Simulation summary

Within GGA-PBEsol, cubic perovskite barium ruthenium trioxide (Pm3̄m, No. 221) (remark: doubtful) is found to have a DOS near EF (about ±0.2 eV) of 0.714 states/eV per atom and a largest on-site spin moment of 0.745 Bohr magnetons.

CdSnZn₂Te₄ (C2/m, No. 12) (under biaxial strain of +3% in the (010) plane) was studied in OFR2, where its DOS near EF (about ±0.2 eV) equals 0.171 states/eV per atom.

Within LDA, LaCaAuAg (F-43m) (on the lattice of SrCaAuAg) is found to have a DOS near EF (about ±0.2 eV) of 0.718 states/eV per atom and an avg. Fermi velocity vF of 4.526 10⁵ m/s.

Within PBEsol+SOC, TaCo₂Ga (Fm3̄m, No. 225) (under biaxial strain of -2.4% in the (001) plane) is found to have a DOS near EF (about ±0.2 eV) of 0.631 states/eV per atom, a largest on-site spin moment of 0.829 Bohr magnetons and a maximum absolute m_orb over all atomic sites of 0.050 Bohr magnetons.

Within LDA, TiTa2Mo3 (Cmm2) is found to have a DOS near EF (about ±0.2 eV) of 0.990 states/eV per atom.

CaNiMnGe₂ (I4̄m2, No. 119) was studied in LDA, where its DOS near EF (about ±0.2 eV) equals 0.645 states/eV per atom and its spin polarisation near the Fermi level equals -29.39 %.

Au₃InSb₂ (I4/mmm, No. 139) was studied in HSE, where its DOS near EF (about ±0.2 eV) equals 0.278 states/eV per atom.

MgNiIn (I4mm, No. 107) was studied in WC, where its DOS near EF (about ±0.2 eV) equals 0.390 states/eV per atom and its avg. Fermi velocity vF equals 6.314 10⁵ m/s.